Computed values

Zr4ON(100) (I41md, no. 109) (top layer Zr, then Zr2ON) was studied in r²SCAN, where its tensile surface stress τ averaged over in-plane directions equals 1.6 N/m.
Y5W2O12 (C2/m, no. 12) was studied in r2SCAN+U, where its calculated E_gap equals 1.26 eV.